RPBE-D3//r²SCAN+rVV10 gives HCl adsorption on the bare alpha-quartz SiO$_2$(0001) slab capped by siloxane bridges (adsorbed without dissociation, 0.70/nm²) (remark: not checked against measurements) an adsorption energy (negative if bound) of -0.24 eV.